DFT results

* 2H-phase WSe₂ (P63/mmc) with 1.56% P-for-Se substitution (dopant concentration 5.0×10²⁰ cm⁻³), layered bulk, neutral dopants in a periodic supercell, undoped r2SCAN+rVV10 lattice parameters, without SOC: r2SCAN on r2SCAN+rVV10 geometries (remark: not checked against measurements; the sampled k-points may miss some valleys) E_VBM − EF of the pure host at equal hole concentration with a homogeneous compensating background charge 0.257 eV
* hexagonal SiC (4H, P6₃mc) with 1.3×10²¹ Ga atoms/cm³ occupying 2.78% of the Si positions, periodically repeated neutral dopants, h site coordinated by 4 C, r2SCAN lattice constants of the pristine host, site symmetry 3m, no SOC: LAK on r2SCAN geometries (remark: not checked against measurements; another form is close in energy, and other methods may prefer it) Fermi level penetration into the valence band (rigid bands of the pure host, same hole density) 0.200 eV, Fermi-level density of states N(EF) for the same number of holes in rigid host bands 1e+22 per eV per cm³
* SiGe (space group F-43m) doped with 7.3×10²⁰ cm⁻³ B occupying 3.12% of the Si sublattice, atomically ordered alloy, neutral dopants on a regular lattice, r2SCAN cell of the dopant-free crystal, SOC off: TASK on r2SCAN geometries (remark: not checked against measurements) E_VBM − EF of the pure host at equal hole concentration with a homogeneous compensating background charge 0.329 eV
* In-substituted Ge (Fd-3m, dopant site fraction 3.12%, dopant density 1.4×10²¹ cm⁻³), periodic dopants in the neutral charge state, undoped r2SCAN lattice vectors, spin-orbit effects omitted, bottom of the conduction band taken at L: LAK on r2SCAN geometries (remark: not checked against measurements) Fermi level penetration into the valence band (rigid bands of the pure host, same hole density) 0.486 eV, Fermi-level density of states N(EF) for the same number of holes in rigid host bands 4.9e+21 per eV per cm³
* 3C-SiC (F-43m) with Al on 3.7% of the Si sites (1.8×10²¹ cm⁻³), periodic array of neutral dopants, at the undoped r2SCAN lattice, no spin-orbit coupling: LAK on r2SCAN geometries (remark: not checked against measurements) E_VBM − EF of the pure host at equal hole concentration with a homogeneous compensating background charge 0.184 eV
* crystalline silicon (Fd-3m) with 3.9×10²⁰ cm⁻³ of gallium impurities occupying 0.781% of the lattice sites, neutral dopants arranged periodically, fixed undoped r2SCAN cell, without spin-orbit interaction: LAK on r2SCAN geometries (remark: not checked against measurements) Fermi level penetration into the valence band (rigid bands of the pure host, same hole density) 0.163 eV, Fermi-level density of states N(EF) for the same number of holes in rigid host bands 3.7e+21 per eV per cm³
* Si₃Ge (P-4m2) at a substitutional Al doping level of 1.5×10²¹/cm³ (4.17% of Si positions), ordered alloy, periodic array of neutral dopants, site beside 2 Si and 2 Ge, at the undoped r2SCAN lattice, site symmetry mm2, no spin-orbit coupling: HSE06 on r2SCAN geometries (remark: not checked against measurements; another form is close in energy, and other methods may prefer it) energy difference between the valence band edge and the Fermi level (Ev − EF) 0.386 eV, CBM position above EF 1.171 eV
* hexagonal GaN (P63mc) in which Cd substitutes for 2.08% of the Ga (dopant concentration 9.2×10²⁰ cm⁻³), neutral dopants arranged periodically, fixed undoped r2SCAN cell, without spin-orbit interaction: TASK on r2SCAN geometries (remark: not checked against measurements) energy difference between the valence band edge and the Fermi level (Ev − EF) 0.077 eV, CBM position above EF 2.972 eV
* InAs (space group F-43m) doped with 5.6×10²⁰ cm⁻³ C occupying 3.12% of the As sublattice, neutral dopants in a periodic supercell, lattice constants fixed at the undoped r2SCAN+rVV10 values, without SOC: LAK on r2SCAN geometries (remark: not checked against measurements) E_VBM − EF of the pure host at equal hole concentration with a homogeneous compensating background charge 0.175 eV
* 2H-phase WSe₂ (P63/mmc) with 4.17% Nb-for-W substitution (dopant concentration 6.7×10²⁰ cm⁻³), layered bulk, neutral dopants in a periodic supercell, undoped r2SCAN+rVV10 lattice parameters, without SOC: HSE06 on r2SCAN+rVV10 geometries (remark: not checked against measurements; the sampled k-points may miss some valleys) E_VBM − EF of the pure host at equal hole concentration with a homogeneous compensating background charge 0.310 eV
* InP (space group F-43m) doped with 7.3×10²⁰ cm⁻³ Si occupying 3.7% of the P sublattice, neutral dopants in a periodic supercell, lattice constants fixed at the undoped r2SCAN+rVV10 values, without SOC: TASK on r2SCAN geometries (remark: not checked against measurements) energy difference between the valence band edge and the Fermi level (Ev − EF) 0.198 eV, CBM position above EF 1.880 eV
* Tl-substituted Ge (Fd-3m, dopant site fraction 3.12%, dopant density 1.4×10²¹ cm⁻³), periodic dopants in the neutral charge state, undoped r2SCAN lattice vectors, spin-orbit effects omitted, bottom of the conduction band taken at L: r2SCAN (remark: not checked against measurements) energy difference between the valence band edge and the Fermi level (Ev − EF) 0.463 eV, CBM position above EF 0.747 eV
* 2H-phase WS₂ (P63/mmc) with 4.17% V-for-W substitution (dopant concentration 7.7×10²⁰ cm⁻³), layered bulk, neutral dopants in a periodic supercell, undoped r2SCAN+rVV10 lattice parameters, without SOC: TASK on r2SCAN+rVV10 geometries (remark: not checked against measurements) energy difference between the valence band edge and the Fermi level (Ev − EF) 0.402 eV, CBM position above EF 1.704 eV
* SiGe (space group F-43m) doped with 3.7×10²⁰ cm⁻³ B occupying 1.56% of the Si sublattice, atomically ordered alloy, neutral dopants on a regular lattice, r2SCAN cell of the dopant-free crystal, SOC off: r2SCAN (remark: not checked against measurements) E_VBM − EF of the pure host at equal hole concentration with a homogeneous compensating background charge 0.190 eV
* 2H-phase WSe₂ (P63/mmc) with 3.12% V-for-W substitution (dopant concentration 5.0×10²⁰ cm⁻³), layered bulk, neutral dopants in a periodic supercell, undoped r2SCAN+rVV10 lattice parameters, without SOC: TASK on r2SCAN+rVV10 geometries (remark: not checked against measurements; the sampled k-points may miss some valleys) energy difference between the valence band edge and the Fermi level (Ev − EF) 0.220 eV, CBM position above EF 1.561 eV
* InP (space group F-43m) doped with 7.3×10²⁰ cm⁻³ Be occupying 3.7% of the In sublattice, neutral dopants in a periodic supercell, lattice constants fixed at the undoped r2SCAN+rVV10 values, without SOC: LAK on r2SCAN geometries (remark: not checked against measurements) E_VBM − EF of the pure host at equal hole concentration with a homogeneous compensating background charge 0.184 eV
* hexagonal SiC (4H, P6₃mc) with 1.0×10²¹ B atoms/cm³ occupying 2.08% of the C positions, periodic neutral impurity centers of 3m symmetry, pseudo-cubic site with a first shell of 4 Si, pristine r2SCAN lattice vectors, non-SOC calculation: r2SCAN (remark: not checked against measurements; another form is close in energy, and other methods may prefer it) energy difference between the valence band edge and the Fermi level (Ev − EF) 0.105 eV, CBM position above EF 2.576 eV
* Si₃Ge (P-4m2) at a substitutional Ga doping level of 1.5×10²¹/cm³ (12.5% of Ge positions), atomically ordered alloy, neutral dopants on a regular lattice, r2SCAN cell of the dopant-free crystal, SOC off: HSE06 on r2SCAN geometries (remark: not checked against measurements) E_VBM − EF of the pure host at equal hole concentration with a homogeneous compensating background charge 0.434 eV
* GaAs (space group F-43m) doped with 8.1×10²⁰ cm⁻³ Cd occupying 3.7% of the Ga sublattice, neutral dopants arranged periodically, fixed undoped r2SCAN cell, without spin-orbit interaction: TASK on r2SCAN geometries (remark: not checked against measurements) energy difference between the valence band edge and the Fermi level (Ev − EF) 0.251 eV, CBM position above EF 1.682 eV
* 3C-SiC (F-43m) at a substitutional Al doping level of 4.5×10²⁰/cm³ (0.926% of Si sites), neutral dopants arranged periodically, fixed undoped r2SCAN cell, without spin-orbit interaction: LAK on r2SCAN geometries (remark: not checked against measurements) E_VBM − EF of the pure host at equal hole concentration with a homogeneous compensating background charge 0.068 eV
* 3C-SiC (F-43m) at a substitutional B doping level of 4.5×10²⁰/cm³ (0.926% of Si sites), neutral dopants arranged periodically, fixed undoped r2SCAN cell, without spin-orbit interaction: LAK on r2SCAN geometries (remark: not checked against measurements) Fermi level penetration into the valence band (rigid bands of the pure host, same hole density) 0.068 eV, Fermi-level density of states N(EF) for the same number of holes in rigid host bands 9.3e+21 per eV per cm³
* crystalline germanium (Fd-3m) with 6.8×10²⁰ cm⁻³ of boron impurities occupying 1.56% of the lattice sites, periodic dopants in the neutral charge state, undoped r2SCAN lattice vectors, spin-orbit effects omitted, bottom of the conduction band taken at L: HSE06 on r2SCAN geometries (remark: not checked against measurements) energy difference between the valence band edge and the Fermi level (Ev − EF) 0.320 eV, CBM position above EF 1.004 eV
* InAs (space group F-43m) doped with 2.8×10²⁰ cm⁻³ Si occupying 1.56% of the As sublattice, neutral dopants in a periodic supercell, lattice constants fixed at the undoped r2SCAN+rVV10 values, without SOC: TASK on r2SCAN geometries (remark: not checked against measurements) energy difference between the valence band edge and the Fermi level (Ev − EF) 0.115 eV, CBM position above EF 0.757 eV
* GaAs (F-43m) with C on 3.7% of the As sites (8.1×10²⁰ cm⁻³), periodic array of neutral dopants, at the undoped r2SCAN lattice, no spin-orbit coupling: HSE06 on r2SCAN geometries (remark: not checked against measurements) E_VBM − EF of the pure host at equal hole concentration with a homogeneous compensating background charge 0.264 eV